{"formula": "zinc-blende GaAs", "case": "Ga-site Ta (Ta_Ga), charge 0, spin 1, about Td symmetry, nucleus: As with 3 Ga at 2.46 Å and 1 Ta at 2.52 Å, 2.52 Å from the atom with the most spin, mean of 4 alike", "xc": "DD-PBE0 on HSE06 geometries", "remark": "the isotropic part lacks core polarization", "isotropic ⁷⁵As hyperfine coupling a [MHz]": -39.0, "axial ⁷⁵As hyperfine coupling b (A∥ = a + 2b) [MHz]": -2.43}